[DFT-r2SCAN] RuIrZnGa in F-43m: volume = 14 Å³ per atom
[DFT-r2SCAN] Al3 Ba2 Ge1 in Pmm2: volume = 30 Å³ per atom
[DFT-r2SCAN] F6 Ge1 K1 in R-3m: volume = 14 Å³ per atom
[DFT-r2SCAN] Au1 Ti1 Zn1 in P-62m: volume = 16 Å³ per atom
[DFT-r2SCAN] C1 Gd2 Sc2 Si2 in I4/mmm: volume = 21 Å³ per atom
[DFT-r2SCAN] In1 Pd5 Sc2 in Pbam: volume = 17 Å³ per atom
[DFT-r2SCAN] Cu4 Ge2 Zr1 in P42/mnm: volume = 14 Å³ per atom
[DFT-r2SCAN] Ag3 Ga2 In1 in Pmmn: volume = 18 Å³ per atom
[DFT-r2SCAN] La5 Mg6 Sc1 in Cmmm: volume = 30 Å³ per atom
[DFT-r2SCAN] O7 P2 Sb1 in P21/c: volume = 14 Å³ per atom
[DFT-r2SCAN] F2 Na1 O2 P1 in P-1: volume = 14 Å³ per atom
[DFT-r2SCAN] CaNiIrP2 in I-4m2: volume = 15 Å³ per atom